Calculations on Sn2SSe3 [P-3m1, #164] (P = 1 GPa) with LDA yield a computed smallest direct gap of 0.804 eV.
Calculations on SnSi5 [P3m1, #156] with GW (G₀W₀@PBE) yield a computed smallest direct gap of 0.978 eV.